compound, space group, method, min. optical phonon freq. at Γ (imag. as negative) [cm⁻¹], average ε_∞, mean long-wavelength refractive index, birefringence n_∥ − n_⊥ relative to the optic axis
SrCd₂TeO₆, R-3, PBEsol, 77.87, 4.379, 2.093, -0.021